r2SCAN+rVV10 run on CsDyMgSe3 (Cmcm), (011) surface finished: specific surface energy = 0.5 J m-2
DFT (r2SCAN) run on LaNi2Ir3 (001) (Amm2), spin polarization neglected finished: specific surface energy = 1.9 J m-2
DD-RSH-CAM run on Li3Ca2PN4 (P2_1/m) finished: calculated energy by which the lowest direct gap exceeds the band gap with the DD-RSH-CAM functional = 0.15 eV
r2SCANh run on Cd4BeS5 (I-4) finished: E_f = -0.9 eV atom⁻¹